Calculated properties

formula & case & functional & remark & log10 of the net rate per site in s⁻¹, ignoring competing reactions (150 °C) & log10 of the net rate per site in s⁻¹, ignoring competing reactions (250 °C) & log10 of the net rate per site in s⁻¹, ignoring competing reactions (350 °C) & log10 of the net rate per site in s⁻¹, ignoring competing reactions (450 °C) \\
\hline
OH-terminated amorphous SiO$_2$ (4.1 OH nm⁻²) & reaction OH* + BuNH2 → C4H10N* + H2O (BuNH2 = butylamine), 1.45 nm² cell, gas at 10 Pa & transition-state theory on ωB97M-V//r2SCAN+rVV10 & r2SCAN+rVV10 missed its lab check on sticking probabilities; a lower path may exist; one patch of a glass that a learned potential made; the slab has a lower form & -7.5 & -6.0 & -5.3 & -4.8 \\